Calculated properties

DFT-PBEsol gives Sc3Pd2Ni (P4/mmm) (-2% uniaxial strain along [110]) a frequency of the lowest Γ-point optical mode (negative values denote imaginary frequencies) of 75.80 cm⁻¹.

DFT-r2SCAN predicts that Mg2Pb2SnS5 (R3m) (at 4 GPa) has a frequency of the lowest Γ-point optical mode (negative values denote imaginary frequencies) of 40.17 cm⁻¹.